Calculated properties

formula  space group  method  B0 [GPa]
tetragonal La2NiCu3Si4  P-4m2  DFT-r2SCAN  118
triclinic Ti6Ni5Ga  P-1  DFT-r2SCAN  156
triclinic C14H10N6  P-1  r2SCAN+rVV10  14
tetragonal Li2AuSn2  I41/amd  DFT-r2SCAN  55
tetragonal Ti3Rh2Ir  P4/mmm  DFT-r2SCAN  208
orthorhombic perovskite NaUO3  -  r2SCAN+U  92
monoclinic BaMg9In3  C2/m  DFT-r2SCAN  39
rhombohedral Ca3Pt8Ag  R3m  DFT-r2SCAN  155
cubic Ra2ZnMoO6  Fm-3m  DFT-r2SCAN  133
rhombohedral BiCuP2Se6  R-3  r2SCAN+rVV10  28
tetragonal Ba4AgIn3  P4/mmm  DFT-r2SCAN  23
monoclinic Y5Al4  P21/c  DFT-r2SCAN  59
tetragonal ZrRh4In3  I4/mmm  DFT-r2SCAN  175
tetragonal Sr8Sb4OF2  I4/mmm  r2SCAN+rVV10  47
tetragonal Ta5Mn  P4/mmm  DFT-r2SCAN  215
tetragonal SrMn2Si2  I4/mmm  DFT-r2SCAN  67
triclinic C5H6N6S4  P-1  r2SCAN+rVV10  16
hexagonal Zr6Ti4Al3Sb3  P-62m  DFT-r2SCAN  117
tetragonal Zr2SnSb3  P-4m2  DFT-r2SCAN  91
hexagonal BaNi9P5  P63/mmc  DFT-r2SCAN  170
BaTm2O4  Pnma  DFT-r2SCAN  136
orthorhombic Sr3Pd4Zn4  Immm  DFT-r2SCAN  64
orthorhombic BaSrPd2  Amm2  DFT-r2SCAN  38
Sr2IrPt3Ga4  P-4m2  DFT-r2SCAN  112